DFT results

| formula | system | theory | remark | result |
|---|---|---|---|---|
| the reaction Ni(CH2CHCH2)2* → Ni(CH2CHCH2)* + CH2CHCH2* on Ni-terminated δ-Ni2Si(100) (axes b < a < c) precovered with 2.9 CH2CHCH2 per nm² | 1.05 nm² cell | harmonic transition-state theory on rev-vdW-DF2 | this method missed its lab check on clean surfaces' barriers; the saddle has no imaginary mode on a rigid slab; may be too fast, as any rise to the separated fragments isn't counted | log10 of the forward rate constant in s⁻¹ (200 °C) 4.1; log10 of the forward rate constant in s⁻¹ (300 °C) 5.6; log10 of the forward rate constant in s⁻¹ (400 °C) 6.7; log10 of the reaction probability per collision from the gas (300 °C, if the layer doesn't block it) -5.3 |
| Ge,Ce-codoped polar orthorhombic Hf₀.₅Zr₀.₅O₂ (Pca2₁) with 3.12% Ge and 3.12% Ce on the cation sites | stress-free, one quasi-random Hf15Zr15GeCeO64 cell, single domain, axis 1 the long one and 3 along the polarization as counted from fluorite | LDA | not checked against measurements | piezoelectric constant d33 -3.2 pm/V; piezoelectric constant d31 -1.5 pm/V; piezoelectric constant d32 -2.3 pm/V; piezoelectric constant d15 -1.8 pm/V; piezoelectric constant d24 9.1 pm/V; piezoelectric constant d33,f of a clamped film (along c) -4.47 pm/V |
| reaction Ru(cymene)(tmm)* → Ru(CH2C(CH)CH2)(cymene)* + H* on Ru(0001) precovered with 5.0 O per nm² | 1.59 nm² cell, cymene: p-cymene, tmm: trimethylenemethane | RPBE//rev-vdW-DF2 | the barrier may be too low, as DFT didn't follow the whole path; the clean surface's value is doubtful | energy of the transition state less that on the clean surface, both relative to the gas 1.07 eV |
| diffusion of Li along the Σ11 (113)[11̄0] symmetric tilt GB in fcc Rh | - | PBEsol | the same calculation in r2SCAN missed its lab check | migration barrier of the pair of substitutional Li and a vacancy on Rh sites (along [1-10]) 1.13 eV; migration barrier of the pair of substitutional Li and a vacancy on Rh sites (along [33-2]) 1.86 eV; migration barrier of the Li interstitial or interstitialcy (along [1-10]) 2.22 eV; migration barrier of the Li interstitial or interstitialcy (along [33-2]) 2.32 eV |
| zircon-type ZrSiO₄ | complex of yttrium incorporated on the zirconium sublattice and interstitial hydrogen, charge 0 | r2SCAN | such values missed their lab check | initial-state O 1s binding-energy shift from the perfect crystal (one atom 3.0 Å from the defect's centre, the 3rd highest in value of 3 sorts there) -0.41 eV; initial-state O 1s binding-energy shift from the perfect crystal (one atom 3.0 Å from the defect's centre, the 2nd highest in value of 3 sorts there) 0.10 eV; initial-state O 1s binding-energy shift from the perfect crystal (one atom 3.0 Å from the defect's centre, the highest in value of 3 sorts there) 0.30 eV; initial-state O 1s binding-energy shift from the perfect crystal (one atom 3.2 Å from the defect's centre, the lower in value of 2 sorts there) -0.32 eV; initial-state O 1s binding-energy shift from the perfect crystal (one atom 3.2 Å from the defect's centre, the higher in value of 2 sorts there) 0.16 eV; initial-state O 1s binding-energy shift from the perfect crystal (one atom 3.3 Å from the defect's centre) -0.46 eV |
| SiO₂(101) (α-cristobalite, 4.9 single silanols/nm²) | band of the C-O stretch of CO bonded to Ru (the lower in wavenumber of 2 such; one mode per cell) at the reacting site after the step O-Ru(C5H5)(CO)2* + H2O → O-Ru(OH)(CO)2* + CpH (earlier: RuCpEt(CO)2 binds at O-H and loses Et as C2H6), 1.6 nm² cell | r²SCAN+rVV10 | such values missed their lab check in r2SCAN+rVV10; the product may have lower forms | harmonic wavenumber 2070 cm-1; harmonic wavenumber with D in place of H 2070 cm-1 |
| sapphire (Al₂O₃) | complex of calcium incorporated on the aluminum sublattice and interstitial copper, charge 0, atom: Cu with 6 O at 2.01 to 2.13 Å and 2 Al at 2.17 to 2.29 Å, part of the defect | r2SCAN | - | Bader charge of Cu (ground state) 0.54 e |
| 4H-SiC(0001) surface with 1 ML OH (one per outermost Si atom) | ordered monolayer of the aminosilane C10H12F5NSi (O-H* + R-SiMe2(NMe2) → O-SiMe2R* + HNMe2, R = pentafluorophenyl), 3.05 molecules per nm², 2 per cell | rev-vdW-DF2 | this kind of calculation missed its lab check; on the hexagonally stacked one of this polytype's two terraces; such tilts were far too large | mean tilt of the tails from the surface normal 26.5 degrees |